DFT results

| Compound | Case | Functional | Remark | Defect-induced shift of the same atom's O K-edge onset [eV] | E_centroid(with defect) − E_centroid(without defect) for the same atom's O K-edge absorption [eV] |
|---|---|---|---|---|---|
| am-InGaZnO4 | O atom (of a hydroxyl; neighbours Ga at 1.84 Å (which has 4 O), In at 2.12 Å (5 O); H at 1.042 Å; 1.04 Å from the defect) at interstitial H (charge +1; as a hydroxyl; nearest metals Ga at 2.3 Å, In at 2.7 Å, In at 2.8 Å, Ga at 2.8 Å and In at 3.0 Å) | r2SCAN with half a core hole | such values missed their lab check; a learned potential made the glass | 1.68 | 1.38 |